Computed values

We ran PET-MAD (a learned potential) on a Σ3(111) grain boundary in Mo with C at interstitial sites 2 and 3 and found that its per-defect segregation energy is -0.932 eV, its interfacial energy of the grain boundary is 0.0654 J/m2 and its excess volume per unit grain boundary area is 0.727 Å.

We ran PET-MAD (a learned potential) on Pb hopping along O-Sn(for Si⁴⁺)-O at a Si(001)/SiO2 interface, model A (around 1: Si-O-Si 118° and 132°) at +4.2% strain and found that its form. energy w.r.t. the atom in c-Si is -1.39 eV and its total-energy change for the migration step is 0.810 eV.

We ran PET-MAD (a learned potential) on oxygen on a monolayer of Mg on Ru on Mg(0001) at -4.8% strain and found that its E_ad of O at 1/4 ML coverage is -5.39 eV, its adsorption energy of oxygen on increasing the coverage from 1/4 to 1/2 ML is -4.85 eV, its differential E_ad of O (θ from 1/2 to 1 ML) is -4.00 eV and its ω_⊥ of adsorbed O at θ = 1/4 ML is 394 cm⁻¹.

When chemisorbed O on 1 ML Al/Ag(111) is calculated with BEEF-vdW (VASP), the E_ad of O at 1/4 ML coverage is -3.99 eV, the adsorption energy of oxygen on increasing the coverage from 1/4 to 1/2 ML is -4.86 eV, the work function shift at 1/4 ML coverage is 0.13 eV and the ω_⊥ of adsorbed O at θ = 1/4 ML is 376 cm⁻¹.

When an oxygen adlayer on a Mo(110) slab strained by -3% is calculated with r2SCAN (VASP, four layers), the E_ad of O at 1/4 ML coverage is -4.35 eV, the adsorption energy of oxygen on increasing the coverage from 1/4 to 1/2 ML is -3.97 eV and the work function shift at 1/4 ML coverage is -0.01 eV.

When the selenium dopant occupying germanium site 19, surrounded by 7 Ti and 1 Si, in the film of an a-Ti₀.₅₀(Si,Ge)0.50-on-Si₀.₅Ge₀.₅ contact (wide sample 4) is calculated with a tunnelling model on r2SCAN (VASP, relaxed), the log₁₀ of contact resistivity ρ_c in Ω-cm² is -9.00.

We ran OrbMol (a learned potential, on PBE0 structures) on the formation of H₃Si–AlCl–SnH₃ from AlCl and H₃Si–SnH₃ by insertion and found that its insertion barrier ΔE‡ is 97.43 kJ/mol, its product energy relative to separated reactants is -12.83 kJ/mol and its E_T − E_S of the attacking species is 100.79 kJ/mol.

When O_ads on W/Mo(110) capped with one monolayer of Ta (strain = +2%) is calculated with PET-MAD (a learned potential), the E_ad of O at 1/4 ML coverage is -5.95 eV, the adsorption energy of oxygen on increasing the coverage from 1/4 to 1/2 ML is -5.67 eV, the differential E_ad of O (θ from 1/2 to 1 ML) is -4.91 eV and the ω_⊥ of adsorbed O at θ = 1/4 ML is 527 cm⁻¹.